First-principles data

| compound | symmetry | theory | result |
|---|---|---|---|
| Cs2SrH2Cl2 | I4/mmm | r2SCAN+rVV10 | distance to the next valence band 0.00 eV |
| Rh$_{2}$NbIn | P4/mmm, No. 123 | r2SCAN meta-GGA | interband ε2 (3 eV) 14; interband ε2 (5 eV) 11 |